formula & case & method & remark & surface stress along the cell's 5.09 Å edge (positive if tensile) [N/m] & surface stress perpendicular to the cell's 5.09 Å edge (positive if tensile) [N/m] & magnitude of the shear surface stress along the cell's 5.09 Å edge [N/m] \\
\hline
unsupported 6-cation-layer HfO2 (010) slab cleaved from the monoclinic P21/c phase & NH groups replacing surface oxygen one for one, 2 per 26 Å² on each face & r2SCAN+rVV10 & not checked against measurements & -2.23 & 1.77 & 0.68 \\